## clean α-Al2O3(0001) slab, surface Al atom (bonded to 3 O, and to Cl of the adsorbate; 0.2 Å above the adsorbate-free surface's top heavy atom; one of 2 alike) beside intact adsorbed Si2Cl6, 0.73 nm⁻² coverage
r2SCAN ΔSCF on r2SCAN+rVV10 geometries results
remark: its lab check passed, but had no case like this; its calibration, in a metal, may not carry over; at best metastable, as a reacted form is lower
Al 2p3/2 core-electron binding energy (CEBE) from the adsorbate-free substrate's vacuum level on a scale anchored to one measured line: 78.84 eV